InAlO2Cl2 (space group Pmm2)
functional: optB88-vdW
effective mass of electrons: 0.40 m0

Hf2W3Mn intermetallic (space group R-3m)
functional: hybrid DFT (HSE06)
C33: 361.0 GPa
C44: 97.65 GPa
Voigt-Reuss-Hill Poisson ratio ν_VRH: 0.308
isotropic aggregate V_P: 4.869 km/s
isotropic aggregate V_S: 2.566 km/s
Θ_D (elastic): 331.8 K

Ni2SnO4 (space group Fd-3m)
functional: hybrid DFT (HSE06)
remark: not the ground state
crystal density: 6.410 g/cm3
avg. NN distance r_NN: 1.994 Å
unit-cell edge length a: 8.536 Å
average distance from Sn to its 4 nearest neighbors: 1.964 Å

Pd2AsTe (space group P-6m2)
functional: DFT (r2SCAN)
electronic DOS in a window of about ±0.2 eV centered on the Fermi energy: 0.501 states/eV per atom
average Fermi velocity: 5.860 10⁵ m/s
direction-averaged Drude plasma frequency: 5.817 eV
free-carrier plasma energy in the ab plane: 5.638 eV
c-axis Drude plasma frequency: 6.160 eV
mean ρ_0 × λ over crystal directions: 10.95 10⁻¹⁶ Ω m²